Simulation summary

Calculations on bromine trapped by the tungsten vacancy in WN (tungsten mononitride) [Pm-3m] (3 W and 7 N around the Br atom, N of the host moved out of lattice position) with r2SCAN meta-GGA yield a shortest Br-W interatomic distance of 2.38 Å, a shortest Br-N interatomic distance of 2.69 Å, an off-centre distance of bromine from the closest ideal nitrogen site (vacated) of 0.41 Å and an off-centre distance of Br from the nearest W vacancy site of 1.6 Å.